compound; space group; method; result
H5 K2 Rb1 Zn1; I4/mcm; r2SCAN shifted to the HSE06 gap; "refractive index n (λ → ∞) 1.68; ε∞ 2.82; refractive index at 589 nm 1.72; zero-frequency electronic birefringence Δn(0) 0.020; Δn at 589 nm 0.022; Abbe number 24"
C6H6NO6PZn; P21/m; r2SCAN+rVV10 shifted to the HSE06 gap; "refractive index n (λ → ∞) 1.70; ε∞ 2.90; refractive index at 589 nm 1.73; zero-frequency electronic birefringence Δn(0) 0.277; Δn at 589 nm 0.309; Abbe number 31"
Mg1 Np1 O6 Sc1; P-31c; r2SCAN shifted to the HSE06 gap + SOC; "refractive index n (λ → ∞) 2.20; ε∞ 4.85; refractive index at 589 nm 2.32; zero-frequency electronic birefringence Δn(0) 0.099; Δn at 589 nm 0.117; direct absorption onset at α = 1 μm⁻¹ 2.64 eV"
Cl6 Li2 Re1; Pnnm; r2SCAN shifted to the HSE06 gap; "refractive index n (λ → ∞) 1.91; ε∞ 3.64; refractive index at 589 nm 1.97; zero-frequency electronic birefringence Δn(0) 0.031; Δn at 589 nm 0.033; Abbe number 18"
C9H12N2O4; Cc; r2SCAN+rVV10 shifted to the HSE06 gap; "refractive index n (λ → ∞) 1.60; ε∞ 2.56; refractive index at 589 nm 1.62; zero-frequency electronic birefringence Δn(0) 0.087; Δn at 589 nm 0.091; Abbe number 50"
MnH2CPO6; C2/m; r2SCAN+U shifted to the HSE06 gap; "refractive index n (λ → ∞) 1.62; ε∞ 2.61; refractive index at 589 nm 1.63; zero-frequency electronic birefringence Δn(0) 0.119; Δn at 589 nm 0.129; Abbe number 59"
Be1 C4 K2 O8; Pnma; r2SCAN shifted to the HSE06 gap; "refractive index n (λ → ∞) 1.56; ε∞ 2.42; refractive index at 589 nm 1.57; zero-frequency electronic birefringence Δn(0) 0.136; Δn at 589 nm 0.145; Abbe number 53"
PdAs2F8; C2/m; r2SCAN+rVV10 shifted to the HSE06 gap; "refractive index n (λ → ∞) 1.65; ε∞ 2.71; refractive index at 589 nm 1.68; zero-frequency electronic birefringence Δn(0) 0.228; Δn at 589 nm 0.262; Abbe number 27"
F2 O5 Rb3 U2; Cmcm; r2SCAN+U shifted to the HSE06 gap; "refractive index n (λ → ∞) 1.82; ε∞ 3.31; refractive index at 589 nm 1.87; zero-frequency electronic birefringence Δn(0) 0.090; Δn at 589 nm 0.093; direct absorption onset at α = 1 μm⁻¹ 2.74 eV"
Ba1 O6 Ru2; P-31m; r2SCAN shifted to the HSE06 gap; "refractive index n (λ → ∞) 2.50; ε∞ 6.25; refractive index at 589 nm 2.88; zero-frequency electronic birefringence Δn(0) 0.468; Δn at 589 nm 0.731; direct absorption onset at α = 1 μm⁻¹ 2.36 eV"
F8 Sn2 Th1; C2/m; r2SCAN+rVV10 shifted to the HSE06 gap; "refractive index n (λ → ∞) 1.79; ε∞ 3.20; refractive index at 589 nm 1.82; zero-frequency electronic birefringence Δn(0) 0.025; Δn at 589 nm 0.029; Abbe number 35"
Cl4 Cs3 F3 Pb2; Imm2; r2SCAN+rVV10 shifted to the HSE06 gap; "refractive index n (λ → ∞) 1.75; ε∞ 3.05; refractive index at 589 nm 1.79; zero-frequency electronic birefringence Δn(0) 0.146; Δn at 589 nm 0.179; Abbe number 23"
As2 Ho1 O8 Rb3; P-3m1; r2SCAN shifted to the HSE06 gap; "refractive index n (λ → ∞) 1.67; ε∞ 2.78; refractive index at 589 nm 1.69; zero-frequency electronic birefringence Δn(0) 0.009; Δn at 589 nm 0.009; Abbe number 56"
C12H16MoO7P; P-1; r2SCAN+rVV10 shifted to the HSE06 gap; "refractive index n (λ → ∞) 1.86; ε∞ 3.46; refractive index at 589 nm 1.94; zero-frequency electronic birefringence Δn(0) 0.117; Δn at 589 nm 0.147; Abbe number 13"
ordered Cd0.5Zn0.5Se; Pnma; r2SCAN+rVV10 shifted to the HSE06 gap; "refractive index n (λ → ∞) 2.62; ε∞ 6.86; refractive index at 589 nm 2.93; zero-frequency electronic birefringence Δn(0) 0.079; Δn at 589 nm 0.138; direct absorption onset at α = 1 μm⁻¹ 1.94 eV"
Cr1 Fr1 Mo2 O8; P-3m1; r2SCAN+U shifted to the HSE06 gap; "refractive index n (λ → ∞) 1.86; ε∞ 3.48; refractive index at 589 nm 1.91; zero-frequency electronic birefringence Δn(0) 0.009; Δn at 589 nm 0.017; Abbe number 26"
C12H8O14Sr2; P-1; r2SCAN+rVV10 shifted to the HSE06 gap; "refractive index n (λ → ∞) 1.69; ε∞ 2.87; refractive index at 589 nm 1.73; zero-frequency electronic birefringence Δn(0) 0.206; Δn at 589 nm 0.233; Abbe number 25"
K2 Li1 Pb4 Rb1; Cmcm; r2SCAN shifted to the HSE06 gap; "refractive index n (λ → ∞) 3.99; ε∞ 16.0; refractive index at 589 nm 4.04; zero-frequency electronic birefringence Δn(0) 0.966; Δn at 589 nm 1.292; direct absorption onset at α = 1 μm⁻¹ 0.73 eV"
Na2USe4; Cmmm; r2SCAN shifted to the HSE06 gap + SOC; "refractive index n (λ → ∞) 2.54; ε∞ 6.45; refractive index at 589 nm 2.95; zero-frequency electronic birefringence Δn(0) 0.564; Δn at 589 nm 0.998; direct absorption onset at α = 1 μm⁻¹ 1.33 eV"
Sr5Au2O8; I4/mmm; r2SCAN shifted to the HSE06 gap; "refractive index n (λ → ∞) 2.07; ε∞ 4.28; refractive index at 589 nm 2.13; zero-frequency electronic birefringence Δn(0) 0.216; Δn at 589 nm 0.251; Abbe number 24"
ordered Sr0.25Ca0.75Te; Cmmm; r2SCAN+rVV10 shifted to the HSE06 gap; "refractive index n (λ → ∞) 2.41; ε∞ 5.80; refractive index at 589 nm 2.59; zero-frequency electronic birefringence Δn(0) 0.001; Δn at 589 nm 0.002; direct absorption onset at α = 1 μm⁻¹ 3.31 eV"
KLiPuS3; Cmcm; r2SCAN shifted to the HSE06 gap; "refractive index n (λ → ∞) 2.36; ε∞ 5.57; refractive index at 589 nm 3.06; zero-frequency electronic birefringence Δn(0) 0.446; Δn at 589 nm 1.237; direct absorption onset at α = 1 μm⁻¹ 2.15 eV"
Ge1 La3 Li1 S7; P63; r2SCAN shifted to the HSE06 gap; "refractive index n (λ → ∞) 2.50; ε∞ 6.24; refractive index at 589 nm 2.65; zero-frequency electronic birefringence Δn(0) 0.004; Δn at 589 nm 0.004; Abbe number 13"
SrPtO3; P63mc; r2SCAN shifted to the HSE06 gap; "refractive index n (λ → ∞) 2.16; ε∞ 4.66; refractive index at 589 nm 2.23; zero-frequency electronic birefringence Δn(0) 0.289; Δn at 589 nm 0.315; Abbe number 24"
Ba1 K2 Si1 Te4; I-42m; r2SCAN+rVV10 shifted to the HSE06 gap; "refractive index n (λ → ∞) 2.42; ε∞ 5.84; refractive index at 589 nm 2.64; zero-frequency electronic birefringence Δn(0) 0.066; Δn at 589 nm 0.080; direct absorption onset at α = 1 μm⁻¹ 2.80 eV"
Cs2AcBiS4; P2/m; r2SCAN shifted to the HSE06 gap + SOC; "refractive index n (λ → ∞) 2.44; ε∞ 5.95; refractive index at 589 nm 2.72; zero-frequency electronic birefringence Δn(0) 0.177; Δn at 589 nm 0.300; direct absorption onset at α = 1 μm⁻¹ 2.45 eV"
Mo1 O7 Sc3; C2221; r2SCAN+U shifted to the HSE06 gap; "refractive index n (λ → ∞) 2.30; ε∞ 5.28; refractive index at 589 nm 2.35; zero-frequency electronic birefringence Δn(0) 0.136; Δn at 589 nm 0.186; direct absorption onset at α = 1 μm⁻¹ 1.87 eV"
Hg1 Rb1 Se1; Pmm2; r2SCAN+rVV10 shifted to the HSE06 gap; "refractive index n (λ → ∞) 2.07; ε∞ 4.30; refractive index at 589 nm 2.25; zero-frequency electronic birefringence Δn(0) 0.689; Δn at 589 nm 0.940; direct absorption onset at α = 1 μm⁻¹ 2.77 eV"
F8 K1 Pb1 Rb2; P2/m; r2SCAN shifted to the HSE06 gap; "refractive index n (λ → ∞) 1.45; ε∞ 2.12; refractive index at 589 nm 1.47; zero-frequency electronic birefringence Δn(0) 0.111; Δn at 589 nm 0.130; Abbe number 38"
Br6 Cs1 P1 Tl2; R3m; r2SCAN+rVV10 shifted to the HSE06 gap; "refractive index n (λ → ∞) 2.18; ε∞ 4.75; refractive index at 589 nm 2.36; zero-frequency electronic birefringence Δn(0) 0.069; Δn at 589 nm 0.097; Abbe number 7.2"
Ag1 Al1 Mo2 O8; C2/c; r2SCAN shifted to the HSE06 gap; "refractive index n (λ → ∞) 2.00; ε∞ 3.98; refractive index at 589 nm 2.05; zero-frequency electronic birefringence Δn(0) 0.065; Δn at 589 nm 0.074; Abbe number 26"
C14H18Ag2I4N2; P-1; r2SCAN+rVV10 shifted to the HSE06 gap; "refractive index n (λ → ∞) 1.91; ε∞ 3.66; refractive index at 589 nm 2.00; zero-frequency electronic birefringence Δn(0) 0.164; Δn at 589 nm 0.198; direct absorption onset at α = 1 μm⁻¹ 2.74 eV"